DFT results

Interstitial nitrogen in Ag3Cu3P2S8 (space group P1) was studied in the study of a defect (r2SCAN, against HSE06's band edges), where its defect formation enthalpy at mid-gap EF under the growth conditions most favourable to the defect equals 2.78 eV and its energy to form the interstitial from its elemental reservoir at a mid-gap Fermi level equals 1.75 eV. Within the study of a defect (r2SCAN, against HSE06's band edges), substitutional bismuth on the selenium site in MgZn3Se4 (space group P-43m) is found to have a defect formation enthalpy at mid-gap EF under the growth conditions most favourable to the defect of 1.74 eV. Interstitial copper in Ag2ZnSiO4 (space group Pc) was studied in the study of a defect (r2SCAN, against HSE06's band edges), where its defect formation enthalpy at mid-gap EF under the growth conditions most favourable to the defect equals 1.57 eV and its formation energy of interstitial Cu at mid-gap, referenced to elemental Cu equals 0.40 eV. Within the study of a defect (r2SCAN, against HSE06's band edges), Ni on Ge's site in diamond-cubic Ge (space group Fd-3m) is found to have a defect formation enthalpy at mid-gap EF under the growth conditions most favourable to the defect of 1.54 eV. Within the study of a defect (r2SCAN, against HSE06's band edges), substitutional cobalt on the aluminum site in GaAl3P4 (space group P-43m) is found to have a defect formation enthalpy at mid-gap EF under the growth conditions most favourable to the defect of 1.60 eV. Within the study of a defect (r2SCAN, against HSE06's band edges), interstitial nickel in lanthanum gallium garnet (La3Ga5O12) (space group Ia-3d) is found to have a defect formation enthalpy at mid-gap EF under the growth conditions most favourable to the defect of 2.28 eV and an energy to form the interstitial from its elemental reservoir at a mid-gap Fermi level of 2.28 eV. Interstitial chlorine in silver metagermanate (Ag2GeO3) (space group P2_12_12_1) was studied in the study of a defect (r2SCAN, against HSE06's band edges), where its defect formation enthalpy at mid-gap EF under the growth conditions most favourable to the defect equals 2.11 eV. Within the study of a defect (r2SCAN+rVV10, against HSE06's band edges), interstitial Cd in RbNa2Bi (space group Pmmn) is found to have a defect formation enthalpy at mid-gap EF under the growth conditions most favourable to the defect of 0.28 eV and an energy to form the interstitial from its elemental reservoir at a mid-gap Fermi level of 0.22 eV.